Rb2Co2NiS4 (Fmmm) | vdW-DF2 | net magnetization: 0.22 μ_B/atom
Ir₄Mn (I4/m) | LAK (remark: not the ground state) | net magnetization: 0.70 μ_B/atom
AlCoCu₂ (C2/m), (010) facet, 4.0 Å thick film | r2SCAN | net magnetization: 0.47 μ_B/atom
CoCr₂Se₄ (C2/m) | HISS | net magnetization: 1.00 μ_B/atom